Computed values

compound & method & remark & result \\
\hline
BAs(110) (F$\bar{4}$3m) covered by GeS(100) (Pnma) & r2SCAN+rVV10 & - & ideal work of separation 0.84 J/m²; shortest interatomic distance across the interface 1.91 angstrom; interface dipole potential -0.66 eV \\
InGaAs$_2$(001) (P$\bar{4}$m2) [zincblende (100)] deposited on CdGeAs$_2$(100) (I$\bar{4}$2d), lattice match 4 & r2SCAN+rVV10 with HSE06 band edges & not checked against measurements & VBO (InGaAs$_2$ relative to CdGeAs$_2$) -0.02 eV; CBO (InGaAs$_2$ relative to CdGeAs$_2$) 0.08 eV \\
InAs/GaN$_{0.14}$O$_{1.29}$ interface & dielectric-dependent PBE0 & a learned potential made the glass; this method failed its lab check & theoretical E$_g$ (insulator) 4.288 eV \\
Ir(001)–Pb-terminated tetragonal perovskite-type PbTiO$_3$(100) interface & r2SCAN+rVV10 & this method failed a lab check: a work of adhesion's change between two substrates & ideal work of separation 1.23 J/m²; work of adhesion W$_{ad}$ (at most 2γ_metal) 1.23 J/m²; equilibrium wetting angle θ$_{eq}$ 131 deg \\
Fdd2 Sr3P4(010) on P2/c GdTaO4(010) & r2SCAN+rVV10 & - & ideal work of separation 0.88 J/m²; shortest interatomic distance across the interface 2.47 angstrom; interface dipole potential -0.36 eV \\
Li on CdS(10-10) & r2SCAN meta-GGA & - & specific interfacial energy -4.27 J/m² \\
crystalline TiWN2 on amorphous ZrO2 with 7 O/nm² between them & r2SCAN meta-GGA & a learned potential made the glass & workfunction of the detached gate metal 6.833 eV \\
F-43m YNiSb(100) on P4/nmm PrOBr(001) & r2SCAN+rVV10 with HSE06 band edges & 4f levels left out & VBO (YNiSb relative to PrOBr) 4.09 eV; CBO (YNiSb relative to PrOBr) -0.88 eV \\